Computed values

Within r2SCAN, monoclinic LaAg2Sn2 in P21/m, monoclinic is found to have an interband ε2 (0.5 eV) of 68, an interband ε2 (0.75 eV) of 32, an interband ε2 (1 eV) of 25, an interband ε2 (1.25 eV) of 24, an interband ε2 (1.5 eV) of 23 and an interband ε2 (2 eV) of 19.